DFT results

At the r²SCAN level, Pd migration by the vacancy mechanism in RuAl (space group Pm-3m) (on Ru's site, paired with a vacancy of Ru) (remark: this method missed its lab check) shows an activation energy for diffusion with a frozen-in vacancy concentration of 2.14 eV.